When monoclinic AgMnO₂ in C2/m is calculated with PBEsol+SOC (remark: not the ground state), the magnetization M is 1.00 Bohr magnetons per atom. We ran TASK on a (112̄0)-oriented rhombohedral KRhF₆ surface in R3̄m (11.3 Å film) and found that its magnetization M is 0.25 Bohr magnetons per atom. We ran DFT (PBEsol) on tetragonal CrCo₅Ga₄ in P4/mmm and found that its magnetization M is 0.36 Bohr magnetons per atom. We ran DFT (LDA) on the (101) surface of V2MoRu3 in P4/mmm (11.1 Å film) and found that its magnetization M is 0.11 Bohr magnetons per atom. When a (101̄0)-oriented rhombohedral IrRh₂CoAl₄ surface in R3̄m (6.0 Å film) is calculated with hybrid DFT (HSE06), the magnetization M is 0.18 Bohr magnetons per atom. When a (010)-oriented monoclinic FeBi₂SnO₆ surface in P2₁/c (6.0 Å film) is calculated with PBEsol+U, the magnetization M is 0.40 Bohr magnetons per atom. We ran optB86b-vdW on orthorhombic Ni₂Pd₂Cu in Cmcm and found that its magnetization M is 0.35 Bohr magnetons per atom. We ran hybrid DFT (HSE06) on a (100)-oriented orthorhombic Co₃B surface in Pnma (5.1 Å film) and found that its magnetization M is 1.43 Bohr magnetons per atom. We ran DFT (PBEsol) on AgSnMnTe3 in P21/m and found that its magnetization M is 0.67 Bohr magnetons per atom. We ran HSE12s on a sheet of MnPSe4 in C2/m (1 layer) and found that its magnetization M is 0.48 Bohr magnetons per atom. We ran HSEsol on a (110)-oriented tetragonal Co₂Pd₂Ni surface in I4mm (3.7 Å film) and found that its magnetization M is 1.12 Bohr magnetons per atom. We ran HISS on a (110)-oriented triclinic CuV₂O₆ surface in P1̄ (6.4 Å film) and found that its magnetization M is 0.11 Bohr magnetons per atom. We ran DFT (r2SCAN) on a (100)-oriented tetragonal FeCo₅Ni₂ surface in I4/mmm (3.5 Å film) and found that its magnetization M is 1.82 Bohr magnetons per atom. When a (110)-oriented tetragonal Fe₄Pd₅ surface in I4/mmm (11.3 Å film) is calculated with GAM, the magnetization M is 1.57 Bohr magnetons per atom. We ran hybrid DFT (HSE06) on tetragonal DyAgAu₄ in I4̄m2 and found that its magnetization M is 0.74 Bohr magnetons per atom. When a (100) thin film of Pt₃Ni (about 8 Å thick, with Co for the outermost Ni) is calculated with DFT (r2SCAN), the magnetization M is 0.63 Bohr magnetons per atom. We ran DFT (PBEsol) on a (001)-oriented orthorhombic MnAl₂Ge surface in Cmcm (7.9 Å film) and found that its magnetization M is 0.10 Bohr magnetons per atom. When monoclinic Pd₄Pt₂CoAl₂ in Cm is calculated with DFT (PBEsol), the magnetization M is 0.24 Bohr magnetons per atom. When rhombohedral WCo in R3̄m is calculated with DFT (LDA), the magnetization M is 0.09 Bohr magnetons per atom. When a (100)-oriented monoclinic PdNi₄ surface in C2/m (3.6 Å film) is calculated with DFT (LDA), the magnetization M is 0.65 Bohr magnetons per atom. When a (101̄1)-oriented rhombohedral Mn₃Ge₂ surface in R3̄m (8.4 Å film) is calculated with DFT (r2SCAN), the magnetization M is 2.03 Bohr magnetons per atom. When orthorhombic CrCoP in Pnma is calculated with DFT (PBEsol), the magnetization M is 0.44 Bohr magnetons per atom. We ran AM05 on the (110) surface of Co4Pt5Ni in P4/mmm (7.5 Å film) and found that its magnetization M is 1.03 Bohr magnetons per atom. When a (110)-oriented tetragonal MgSc₃Fe₂ surface in P4/mmm (6.6 Å film) is calculated with DFT (PBEsol), the magnetization M is 0.32 Bohr magnetons per atom. We ran DFT (PBEsol) on a (100)-oriented tetragonal CaCoNiGe₂ surface in I4̄m2 (4.0 Å film) and found that its magnetization M is 0.00 Bohr magnetons per atom. We ran DFT (PBEsol) on monoclinic NaLiTiCrSe₄ in P2/m and found that its magnetization M is 0.49 Bohr magnetons per atom. We ran hybrid DFT (HSE06) on the (110) surface of Fe6CoPt2Ni in P4mm (3.8 Å film) and found that its magnetization M is 2.29 Bohr magnetons per atom. When the (010) surface of Mn2Fe5 in P-1 (10.6 Å film) is calculated with DFT (r2SCAN), the magnetization M is 3.08 Bohr magnetons per atom. We ran HISS on orthorhombic SmOF in Pnma and found that its magnetization M is 1.67 Bohr magnetons per atom. When a (110) thin film of Co₄Ni (about 8 Å thick ({210} on the underlying cubic axes), with Ru for the outermost Co) is calculated with DFT (PBEsol), the magnetization M is 1.37 Bohr magnetons per atom. When triclinic Li₂Sc₂Ti₃RuO₁₂ in P1 is calculated with DFT (PBEsol), the magnetization M is 0.10 Bohr magnetons per atom. We ran PBEsol+SOC on β-Ni₂P₂O₇ (remark: not the ground state) and found that its magnetization M is 0.36 Bohr magnetons per atom.